[HSE06 on r2SCAN geometries] a-InGaZnO4, Ga atom (with a share of the trapped electrons; neighbours O at 1.96, 2.04, 2.10 and 2.20 Å; nearest metal In at 2.74 Å; 3.24 Å from the defect) at interstitial H (charge -1; as a hydroxyl; nearest metals Ga at 2.5 Å, Ga at 2.7 Å, In at 2.8 Å, Ga at 3.2 Å and Zn at 3.2 Å) (remark: such values missed their lab check; a learned potential made the glass; it may ionize in a larger cell; metals trap two of the electrons, and in HSE06 such forms are almost never as stable as charge +1; includes a lasting rearrangement of the glass): C_Q (e²qQ/h) of ⁷¹Ga = -19.2 MHz, electric field gradient asymmetry parameter = 0.20